At the PBEsol on HSE06 geometries level, Al on Si's site next to interstitial H in Si2N2O (Cmc21) (charge -1, spin 1/2, about C1 symmetry, nucleus: O with 2 Si at 1.62 Å, 2.39 Å from the atom with the most spin) (remark: this charge is never the stable one) shows an isotropic ¹⁷O hyperfine coupling a of -21.3 MHz, an axial ¹⁷O hyperfine coupling b (A∥ = a + 2b) of -5.04 MHz, a quadrupole coupling eQVzz/h of ¹⁷O of -5.10 MHz and a net spin on the atom (in its Voronoi cell) of 0.031 electrons.

At the PBEsol on HSE06 geometries level, the hafnium vacancy (VHf) in monoclinic HfO2 (charge +1, spin 1/2, about C1 symmetry, nucleus: O with 2 O at 1.41 to 1.43 Å and 1 Hf at 2.68 Å, part of the defect, 3.16 Å from the atom with the most spin) (remark: a lower, rearranged state exists; the state is in doubt) shows an isotropic ¹⁷O hyperfine coupling a of -5.22 MHz, an axial ¹⁷O hyperfine coupling b (A∥ = a + 2b) of -4.88 MHz, a quadrupole coupling eQVzz/h of ¹⁷O of 20.2 MHz and a net spin on the atom (in its Voronoi cell) of 0.028 electrons.

At the PBEsol on HSE06 geometries level, the gallium–zinc complex (GaZn–ZnGa) in GaInO4Zn (P2/m, monoclinic) (Ga and Zn ordered in rows, charge +1, spin 1/2, about C1 symmetry, nucleus: O with 3 Zn at 1.96 to 2.01 Å and 1 Ga at 2.01 Å, 2.59 Å from the atom with the most spin) shows an isotropic ¹⁷O hyperfine coupling a of -5.00 MHz, an axial ¹⁷O hyperfine coupling b (A∥ = a + 2b) of -16.6 MHz, a quadrupole coupling eQVzz/h of ¹⁷O of -2.44 MHz and a net spin on the atom (in its Voronoi cell) of 0.101 electrons.

At the DD-PBE0 on HSE06 geometries level, As on O's site in monoclinic ZrO2 (P21/c) (charge 0, spin 1/2, on the O site with 3 Zr at a mean 2.09 Å, about C1 symmetry, nucleus: O with 4 Zr at 2.14 to 2.36 Å, 3.02 Å from the atom with the most spin) (remark: this charge is never the stable one) shows an isotropic ¹⁷O hyperfine coupling a of -14.5 MHz, an axial ¹⁷O hyperfine coupling b (A∥ = a + 2b) of -3.22 MHz, a quadrupole coupling eQVzz/h of ¹⁷O of -0.94 MHz and a net spin on the atom (in its Voronoi cell) of 0.027 electrons.

According to HSE, Ga on Si's site next to P on Si's site in alpha-quartz SiO2 (P3221) (charge -1, spin 1/2, about C1 symmetry, nucleus: O with 2 Si at 1.62 Å, 4.13 Å from the atom with the most spin) (remark: this charge is never the stable one) has an isotropic ¹⁷O hyperfine coupling a of -5.58 MHz, an axial ¹⁷O hyperfine coupling b (A∥ = a + 2b) of -1.76 MHz, a quadrupole coupling eQVzz/h of ¹⁷O of -4.95 MHz, a field-gradient asymmetry η of 0.30, a net spin on the atom (in its Voronoi cell) of 0.010 electrons and a net s spin on the atom (in its PAW sphere) of 0.001 electrons.

According to r2SCAN on HSE06 geometries, the vacancy–vacancy complex (VO–VO) in MgO (charge +1, spin 1/2, about D2h symmetry, nucleus: O with 6 Mg at 2.05 to 2.12 Å, 2.09 Å from the atom with the most spin, mean of 4 alike) (remark: in a test radical the isotropic part was over 25% off the all-electron value) has an isotropic ¹⁷O hyperfine coupling a of -7.25 MHz and an axial ¹⁷O hyperfine coupling b (A∥ = a + 2b) of -1.76 MHz.

At the r2SCAN on HSE06 geometries level, the fluorine–vacancy complex (FO–VAl) in α-Al2O3 (charge 0, spin 1, about C1 symmetry, nucleus: O with 4 Al at 1.86 to 2.07 Å, 2.28 Å from the atom with the most spin) (remark: in a test radical the isotropic part was over 25% off the all-electron value) shows an isotropic ¹⁷O hyperfine coupling a of -19.2 MHz and an axial ¹⁷O hyperfine coupling b (A∥ = a + 2b) of -12.7 MHz.

According to PBEsol on HSE06 geometries, substitutional gold on the zinc site (AuZn) in OZn (charge +2, spin 1/2, about Cs symmetry, nucleus: O with 3 Zn at 2.01 to 2.03 Å and 1 Au at 2.31 Å, with the most spin) has an isotropic ¹⁷O hyperfine coupling a of -28.2 MHz, an axial ¹⁷O hyperfine coupling b (A∥ = a + 2b) of -45.4 MHz, a quadrupole coupling eQVzz/h of ¹⁷O of -4.48 MHz and a net spin on the atom (in its Voronoi cell) of 0.293 electrons.

At the PBEsol on HSE06 geometries level, Ga on Hf's site in HfZrO4 (Pc) (polar orthorhombic phase, Hf and Zr in alternate (001) planes, charge +1, spin 1, about C1 symmetry, nucleus: O with 1 Hf at 2.05 Å and 2 Zr at 2.05 to 2.17 Å, 2.77 Å from the atom with the most spin) (remark: a lower, rearranged state exists) shows an isotropic ¹⁷O hyperfine coupling a of -2.38 MHz, an axial ¹⁷O hyperfine coupling b (A∥ = a + 2b) of -4.24 MHz, a quadrupole coupling eQVzz/h of ¹⁷O of -1.66 MHz and a net spin on the atom (in its Voronoi cell) of 0.052 electrons.

According to r2SCAN on HSE06 geometries, the vacancy–hydrogen complex (V_Ge–H_i) in rutile GeO2 (P42/mnm, tetragonal) (charge -2, spin 1/2, about Cs symmetry, nucleus: O with 2 Ge at 1.91 to 1.92 Å, with the most spin) (remark: in a test radical the isotropic part was over 25% off the all-electron value) has an isotropic ¹⁷O hyperfine coupling a of -93.8 MHz and an axial ¹⁷O hyperfine coupling b (A∥ = a + 2b) of -117 MHz.

At the r2SCAN on HSE06 geometries level, substitutional aluminum on the titanium site (AlTi) in rutile (O2Ti) (charge +1, spin 1, about Cs symmetry, nucleus: O with 2 Ti at 1.90 to 2.01 Å and 1 Al at 1.91 Å, 2.68 Å from the atom with the most spin) (remark: in a test radical the isotropic part was over 25% off the all-electron value) shows an isotropic ¹⁷O hyperfine coupling a of -7.59 MHz and an axial ¹⁷O hyperfine coupling b (A∥ = a + 2b) of 2.68 MHz.

According to PBEsol on HSE06 geometries, the gallium vacancy (VGa) in β-Ga2O3 (charge +1, spin 1, on the Ga site with 4 O at a mean 1.84 Å, about C1 symmetry, nucleus: O with 2 Ga at 1.97 to 1.99 Å, with the most spin) (remark: a lower, rearranged state exists; the state is in doubt) has an isotropic ¹⁷O hyperfine coupling a of -13.2 MHz, an axial ¹⁷O hyperfine coupling b (A∥ = a + 2b) of -56.6 MHz, a quadrupole coupling eQVzz/h of ¹⁷O of -11.4 MHz and a net spin on the atom (in its Voronoi cell) of 0.787 electrons.